Simulation summary

Task: estimate the DFT-LDA result for ReSSe (P-1) ((001) in-plane biaxial strain of -1%).
Answer: hole mass (harmonic mean over directions) 0.902 m_e

Task: estimate the DFT (PBEsol) result for zinc gallium aluminum oxide (ZnGaAlO4) (Imma) ((100) in-plane biaxial strain of +3%).
Answer: volume 10.3 Å³/atom

Task: estimate the PBE+D3(BJ) result for hafnium zirconium tin selenide (HfZrSnSe6) (P3m1) ((0001) in-plane biaxial strain of +1%).
Answer: lattice constant a 3.800 Å, lattice constant c 18.11 Å, density 6.323 g/cm³, mean distance to the nearest neighbour 2.700 Å, shortest distance from Hf to its first shell of neighbours 2.684 Å and longest distance from Hf to its first shell of neighbours 2.685 Å

Q: What does MACE-MPA-0+D3(BJ) (machine-learned potential) give for mercury beryllium telluride (Hg4BeTe5) (Imm2)?
A: The bulk modulus is 43 GPa.

Q: What does DFT-LDA give for scandium indium yttrium nitride (Sc2In2YN5) (Imm2)?
A: The mean electron mass is 0.26 m_e.

Task: estimate the DFT (PBE) result for Pb2ZrVS6 (P-3m1).
Answer: density 5.064 g/cm³, mean distance to the nearest neighbour 2.498 Å, lattice constant a 6.873 Å, lattice constant c 6.003 Å and mean distance from the Pb site to its 9 nearest neighbours 3.290 Å

Task: estimate the DFT (PBE) result for the Mn-Fe-Ni compound MnFe2Ni3 (P2/m) ((001) in-plane biaxial strain of +3%).
Answer: longest distance from Fe to its first shell of neighbours 2.668 Å and strain normal to the (001) plane -1.796 %

Task: estimate the PET-OMat-S (machine-learned potential) result for lithium nickel hafnium sulfide (Li2NiHfS4) (P2/m).
Answer: energy of formation -1.14 eV/atom

Q: What does PBE0+D3(BJ) give for zinc indium aluminum oxide (Zn2InAl3O8) (Cm) ((010) in-plane biaxial strain of -4.5%)?
A: The theoretical smallest direct gap is 4.846 eV.

Q: What does rev-vdW-DF2 give for Si7C6Ge (R3m) (at p = 4 GPa)?
A: The density of states within about 0.4 eV of the Fermi level is 0.130 states/eV per atom.

Q: What does PET-MAD-S 1.6 (machine-learned potential) give for erlichmanite (OsS2)?
A: The energy of formation is -0.53 eV/atom.
Measurements on it find a formation enthalpy of -0.51 eV/atom (298 K).

Task: estimate the DFT (PBEsol) result for titanium zirconium nitride (Ti2ZrN3) (I4/mmm) (same cell size and shape as Hf2ZrN3).
Answer: density of states within about 0.2 eV of the Fermi level 0.425 states/eV per atom

Task: estimate the hybrid DFT (HSE06) result for gallium vanadium telluride (GaVTe4) (P2/m).
Answer: theoretical band gap 0.00 eV

Task: estimate the DFT (PBEsol) result for the Ho-Fe-Sn compound HoFe2Sn2 (I4/mmm).
Answer: volume 19.7 Å³/atom

Task: estimate the MACE-MPA-0 (machine-learned potential) result for the Ti-Fe-Pt-Ni compound TiFePt3Ni3 (P-4m2) (remark: without LO-TO splitting).
Answer: top optical phonon 237 cm-1

Q: What does r2SCAN+D3(BJ) give for Hf3SSe5 (R3) (+1% biaxial strain parallel to (0001), zero out-of-plane strain)?
A: The mean distance to the nearest neighbour is 2.612 Å, the shortest distance from S to its first shell of neighbours is 2.541 Å and the longest distance from S to its first shell of neighbours is 2.541 Å.